Calculated properties

* added chlorine atom in amorphous Ti35Si22N43, in one cell, at the highest saddle of the easiest endless path, with nearby atoms Ti 2.28, Si 2.48, Ti 2.53, N 2.55, N 2.60, Ti 2.63, Ti 2.68 Å away, without zero-point energy: RPBE on rescaled r²SCAN geometries (remark: not checked against measurements; for H in metallic glasses such barriers are mostly above the measured ones; a learned potential made the glass) per-atom activation energy of the permeation coefficient with Cl2 gas as the reference state 2.29 eV
* transfer of one hydrogen atom from CH3OH* to the surface, leaving CH3O*, on Ru(0001) initially covered with 1.9 EtCp groups/nm², supercell area of 1.59 nm²: harmonic transition-state theory on r²SCAN+rVV10//rev-vdW-DF2 (remark: the same calculation in rev-vdW-DF2 missed its lab check on clean surfaces' barriers) log10(k_1/s⁻¹), forward step, T = 200 °C 7.9, log10(k_1/s⁻¹), forward step, T = 300 °C 8.6, log10(k_1/s⁻¹), forward step, T = 400 °C 9.1, log10 of the reverse rate constant in s⁻¹ at 300 °C, per site at unit coverages 1.7
* the aqueous cleavage of the Ge-Ge bond of Ge(GeH3)(OH)2-GeH3 (a cluster model of germanium) by HF, 3 further explicit waters, etchant at 1 mol/L, an alternative to the lowest path found, direct path with no adduct: LC-ωPBE-D3(BJ)/SMD//B3LYP-D4 (remark: this method missed its lab check; ωB97M-V's barriers for Ge and SiGe are far above those from measured etch rates) effective activation Gibbs energy at 25 °C (maximum rise above the lowest preceding minimum, reactants included) 154.4 kJ mol⁻¹
* RuCp2 adsorbed on Si(100)-(2×1), with one OH and one H on each dimer, and every OH on the same side of the row, molecular adsorption, coverage 0.85 nm⁻²: r²SCAN+rVV10 shortest nonbonded Ru···H distance between adsorbate Ru and surface H 2.56 Å, largest change in Ru-C bond length on adsorption 0.022 Å
* underdense amorphous InGaZnO4 of density 5.53 g/cm³, In atom (bonded to 6 O at 2.15 to 2.32 Å), no defects, quench #4: HSE06 on r²SCAN geometries (remark: such values missed their lab check, which had only other elements; a learned potential made the glass) QCC C_Q for In-115 127 MHz
* O-vacancy defect near the interface of an amorphous HfO2 film on amorphous InGa3Zn2O8, 2.6 Å into the amorphous InGa3Zn2O8 from interface 2, total charge +1, reaction: H in the O vacancy → the vacancy + H on a nearby anion: HISS (remark: one path at one site in one model; not checked against measurements) barrier for the forward reaction 1.70 eV
* a free-standing (111) film of 5 cation layers cut from polar orthorhombic (Pca21) HfO2, polar axis c, with 1 × (O added as a peroxide) on each face per 45 Å² cell: r²SCAN+rVV10 (remark: not checked against measurements; the k-mesh can miss a band edge) ionization energy at the positive polar face 4.49 eV, ionisation energy I of the surface with negative bound charge 7.00 eV, depth of the conduction band minimum below the vacuum level of the positive polar face 2.93 eV, χ (P⁻ surface) 5.44 eV, calculated bandgap (counting any surface states) 1.56 eV
* Σ11 (332)[1-10] symmetric tilt grain boundary in CsCl-type IrAl: GGA-PBEsol (remark: not checked against measurements) W_sep 3.73 J/m2
* Mo (Im-3m), freestanding 0.63 nm thick membrane with (100) surface orientation, made, 4-layer slab at 300 K, current in the [011] direction: PBEsol + non-self-consistent spin-orbit coupling on rescaled r²SCAN geometries (remark: not checked against measurements; functionals differ widely on its moments) ballistic conductance per unit width 9.83 G₀/nm, ballistic conductance per unit area 1.22 ×10¹⁵ S/m², ballistic conductance per unit area relative to bulk 0.995, relative conductivity σ/σ_bulk (constant-τ approximation, same τ for both) 0.505
* the reactant complex of the gas-phase ligand exchange MoCl4 + Si2H6 → MoHCl3 + SiH3SiH2Cl, triplet: PBE0-D3(BJ)//ωB97X-D3(BJ) (remark: not checked against measurements) relative enthalpy at 298 K (vs. separated reactants) -17.0 kJ mol⁻¹
* SiI2 on the mixed cobalt/silicon-terminated CoSi2 (110) surface: detailed balance with unit sticking on rev-vdW-DF2 (remark: this method missed its lab check on binding energies; an adsorbate has partly split) log10 of the thermal desorption rate constant k_des in s⁻¹ at 200 °C -10.4, log10 of the thermal desorption rate constant k_des in s⁻¹ at 300 °C -5.7, log10 of the thermal desorption rate constant k_des in s⁻¹ at 400 °C -2.4
* reaction Al(Me-amd)(CH3)2* → Al(Me-amd)(CH3)* + CH3* on Co(0001), Me-amd: N,N'-dimethylacetamidinate: RPBE//rev-vdW-DF2 (remark: this method puts whole depositions too far uphill) ΔE of reaction with adsorbates at infinite separation -0.37 eV
* alpha-quartz SiO2, iridium incorporated on the silicon sublattice (Ir_{Si}), spin magnetic moments of 2 and 3 μB in charge states +1 and 0, respectively, metastable in charge state +1: HSE06 hybrid DFT (remark: such barriers missed their lab check, and real ones can be far lower) activation barrier for capture of a hole at charge 0, Marcus model 0.06 eV
* 4H-SiC (P63mc), F on C's site, in its lowest form at each charge: HSE06 hybrid DFT (remark: not checked against measurements) ΔV_rel (q = +3, E_F = E_V) 4.8 Å^3, ΔV_rel (q = +3, E_F = E_C) 5.8 Å^3, formation energy shift per percent of tensile biaxial (001) strain, q = +3, at E_F = E_V -228 meV/%, minimum ∂E_form/∂ε over orientations, uniaxial tension along [100] with lateral relaxation, charge state +3, Fermi level at E_v -103 meV/%, maximum strain derivative of the defect formation energy over orientations, uniaxial tension along [100], charge state +3, Fermi level at the VBM -84 meV/%
* P(NH2)⁻ + H dissociation channel of electron attachment to an isolated PH(NH2) molecule: ωB97M-V//ωB97X-D3(BJ) (remark: not checked against measurements; a structure keeps a stray imaginary mode) thermodynamic threshold energy at 0 K 2.68 eV
* neutral Si atom interacting with a neutral Sr atom in vacuum, lowest electronic state found, head-on collision, vs. center-of-mass energy: scalar-relativistic PBE0 (remark: not checked against measurements) minimum approach distance at an energy of 1 eV 2.129 Å, minimum approach distance at an energy of 3 eV 1.919 Å, minimum approach distance at an energy of 10 eV 1.611 Å, minimum approach distance at an energy of 30 eV 1.334 Å, minimum approach distance at an energy of 100 eV 1.036 Å, minimum approach distance at an energy of 300 eV 0.750 Å
* gas-phase reaction Ga(NMe2) → Ga + NMe2: a collision-limit estimate on ωB97M-V//PBE0-D3(BJ) (remark: not checked against measurements) log10 of the upper limit to the high-pressure-limit rate constant (s⁻¹) at 200 °C -16.3, log10 of the upper limit to the high-pressure-limit rate constant (s⁻¹) at 300 °C -10.5, log10 of the upper limit to the high-pressure-limit rate constant (s⁻¹) at 400 °C -6.5
* gas-phase reaction HfCp2Cl2 → HfCp2Cl + Cl: r²SCAN-D4//PBE0-D3(BJ) (remark: not checked against measurements) Δ_rH(298 K) 446.5 kJ mol⁻¹
* m-ZrO2(-111) hydroxylated with 4.5 bridging OH nm⁻², reaction O-H* + MoCp2H2 → O-MoH2(C5H5)* + CpH (MoCp2H2 = bis(cyclopentadienyl)dihydridomolybdenum), surface cell area 1.33 nm²: ωB97M-V//r²SCAN+rVV10 (remark: r2SCAN+rVV10 missed its lab check on barriers; its electronic state is in doubt) E_TS relative to the separated reactants 0.95 eV
* BaCd2 (Imma), r2SCAN-relaxed structure, a < b < c: r²SCAN with spin–orbit coupling + Boltzmann transport with a constant mean free path (remark: the same calculation in r2SCAN missed its lab check; the mean Hall coefficient's sign depends on the scattering that is assumed) low-field Hall coefficient R_0 for H ∥ a at T = 295 K -5.11 ×10⁻¹⁰ m³/C, ordinary Hall effect (OHE) coefficient in a weak b-axis magnetic field at 295 K (negative for electrons) 3.29 ×10⁻¹⁰ m³/C, normal Hall coefficient at 295 K in a weak magnetic field parallel to c (negative for n-type conduction) -13.8 ×10⁻¹⁰ m³/C, ordinary R_H at 295 K (low-field limit, directional average, negative if electron-like) -5.20 ×10⁻¹⁰ m³/C
* O-vacancy defect in a-In-Ga-Zn-O of metal composition In:Ga:Zn = 1:4:1 (atomic), simulation cell of 174 atoms, sample ID 4: HISS (remark: a learned potential made the glass; not checked against measurements) CTL (+2/0) depth from the CBM, most stable site at each charge 0.56 eV
* amorphous In-Ga-Zn oxide (In:Ga:Zn = 4:2:3), In atom (bonded to 5 O; to 6 O without the defect; 2.30 Å from the defect) at an O vacancy (charge +2; the missing O was bonded to 4 In; nearest metals In at 2.3 Å, In at 2.3 Å, In at 2.6 Å, In at 2.6 Å and In at 3.3 Å): LAK on r²SCAN geometries (remark: such values missed their lab check, which had only other elements; a learned potential made the glass) QCC C_Q for In-115 -205 MHz
* Ti→Al substitution (Ti in place of Al) at the Σ3 (112)[1-10] symmetric tilt GB in CsCl-structure RhAl, ground-state solute position, one solute per 0.87 nm² of boundary: r2SCAN meta-GGA shortest Ti–Rh interatomic distance involving the solute 2.53 Å, shortest Ti–Al interatomic distance involving the solute 2.95 Å, Bader charge of the Ti solute 1.54 e, titanium solute atomic volume from Voronoi analysis 13.5 Å^3
* diamond(111), with one H on each top C atom, reaction C-H* + SiMe3(NMe2) → C-SiMe3* + HNMe2 (ligand exchange on a hydrogen-ended surface), 0.88 nm² cell: r²SCAN+rVV10 (remark: a structure isn't fully relaxed) QTAIM (Bader) charge of the reacting C atom at the transition state -0.17 e, QTAIM (Bader) charge of the reacting H atom at the transition state 0.40 e, QTAIM (Bader) charge of the reacting Si atom at the transition state 2.32 e, QTAIM (Bader) charge of the reacting N atom at the transition state -1.14 e